Calculated properties

AM05 gives a neutral missing Li atom (site 6 of 6) in triclinic B4CuLi6O10 (P1) (42-atom cell) a total magnetic moment per cell of 1 Bohr magnetons and a maximum local spin moment of 0.566 Bohr magnetons. DFT (PBEsol) predicts that orthorhombic C2SiZr4 (Cmcm) has an enthalpy of formation of -0.87 eV atom⁻¹. DFT (PBEsol) predicts that Sb-site Te in tetragonal As2Ga4NSb (I-4) (1 in 4) has a calculated energy of the lowest unoccupied state relative to the highest occupied state of 0.000 eV. DFT (PBEsol) predicts that Cd substituting for Zn in CaZnF5 (C2/c) (1 in 4) has an electronic DOS in a window of about ±0.4 eV centered on the Fermi energy of 0.697 states/eV per atom. r2SCAN meta-GGA predicts that trigonal Ba3Cr2O9Zr (P-3m1) has a unit-cell edge length a of 5.660 Å and a c of 6.947 Å. EV93 gives a neutral missing Se atom in monoclinic CaFeOSe (P2_1) (32-atom cell) a total magnetic moment per cell of 0.001 Bohr magnetons and a maximum local spin moment of 3.311 Bohr magnetons. rVV10 gives a 2D sheet of monoclinic Hf2S4Se2Zr (Cm) (2 layers) a calculated E_g^dir of 0.895 eV. r²SCAN+SOC predicts that a neutral Cu antisite on the Rh site in cubic CuIrRhSi (F-43m) (32-atom cell, from the pure elements) has an E_form of 0.90 eV. revTPSS gives orthorhombic Nb2Si8TiZr (C222) (remark: doubtful: it includes the strain energy of another functional's geometry) an alloy formation enthalpy from the F222 parent compounds TiNbSi4 and ZrNbSi4 of 2.685 meV/atom. HSE06 hybrid DFT predicts that Zr3SnTe8 (P63mc) has an electronic DOS in a window of about ±0.4 eV centered on the Fermi energy of 0.291 states/eV per atom. PBEsol+DMFT predicts that trigonal Ba3Nb2O9Sc (P-3m1) has a largest long-lived d-shell local moment in the paramagnetic state of 0.197 Bohr magnetons and a largest instantaneous d-shell magnetic moment of 1.407 Bohr magnetons. DFT (PBEsol) gives tetragonal Au4In5Sn3 (I-42m) a bulk elastic modulus of 71 GPa. r²SCAN+rVV10 predicts that rhombohedral Cl6Li2MnPb (R-3) has a net spin moment of 0.50 μ_B/atom. DFT (PBEsol) gives a neutral native Sn interstitial in hexagonal BaCuSn (P6_3/mmc) (24-atom cell, from the pure elements) (remark: doubtful: a label or description may not fit the structure that was computed) an E_form of -0.39 eV. PBEsol+DMFT gives a neutral Sb antisite on the Se site in cubic CrSbSe (P2_13) (24-atom cell) a largest long-lived d-shell local moment in the paramagnetic state of 3.578 Bohr magnetons and a largest instantaneous d-shell magnetic moment of 3.764 Bohr magnetons. r²SCAN+rVV10 gives Zr3Co (Cmcm) an enthalpy of formation of -0.15 eV atom⁻¹. r²SCAN+SOC gives rhombohedral Ga4HgP4Se (R3m) an effective mass of electrons of 0.10 m0. DFT-LDA gives Co2Pt (I4/mmm) a net spin moment of 1.20 μ_B/atom. HSE06 hybrid DFT gives the (110) surface of Ti4RhAg (P4/mmm) (8.5 Å film) (remark: doubtful: it includes the strain energy of another functional's geometry) a specific surface energy of 2.20 J/m2. r2SCAN meta-GGA predicts that CuGaSn (R-3m) has an enthalpy of formation of 0.01 eV atom⁻¹. DFT (PBEsol) predicts that the (110) surface of tetragonal AgIn4 (I4/mmm) (9.3 Å film) (remark: doubtful) has an electronic DOS in a window of about ±0.2 eV centered on the Fermi energy of 0.457 states/eV per atom. DFT (PBEsol) gives a (100) film of Ni5Ge (about 11 Å thick, with Co for the outermost Ni) a work function of 4.51 eV. DFT (PBEsol) gives a neutral missing Mg atom in tetragonal Ga6MgZn (P4/mmm) (32-atom cell, from the pure elements) an E_form of 0.57 eV. r2SCAN meta-GGA gives In-site Pb (site 1 of 5) in monoclinic GaIn5P4Sb2 (Pm) (1 in 10) a ΔE_sub of 1.42 eV. WC gives a neutral Ag vacancy (site 5 of 7) in Ag13In3 (Amm2) (32-atom cell) an electronic DOS in a window of about ±0.4 eV centered on the Fermi energy of 0.271 states/eV per atom. DFT-LDA gives the (110) surface of LaScGa2 (Fm-3m) (12.5 Å film) an electronic DOS in a window of about ±0.2 eV centered on the Fermi energy of 0.778 states/eV per atom. DFT-LDA gives Nb substituting for Pd in delta-Pd2Al3 (P-3m1) (1 in 18) (remark: doubtful: it includes the strain energy of another functional's geometry) a ΔE_sub of 3.75 eV. HISS+SOC predicts that the (010) surface of orthorhombic CdPb2SeTe2 (Imm2) (9.3 Å film) (remark: doubtful: this k-mesh is coarse for a metal) has an electron affinity χ of 4.00 eV. HISS predicts that the (100) surface of tetragonal AlRh2Ti (I4/mmm) (8.2 Å film) has a work function of 4.37 eV. MS-PBEl gives Ti substituting for Zr (8-fold site) in Zr5Ir3 (P63/mcm) (1 in 20) an electronic DOS in a window of about ±0.4 eV centered on the Fermi energy of 0.858 states/eV per atom. HISS predicts that orthorhombic MnPd4Zn3 (Pmmm) has a calculated E_g of 0.00 eV. HSE06 hybrid DFT predicts that a neutral Pb antisite on the Se site in hexagonal MgPbSSe (P-6m2) (32-atom cell) has a calculated energy of the lowest unoccupied state relative to the highest occupied state of 0.000 eV.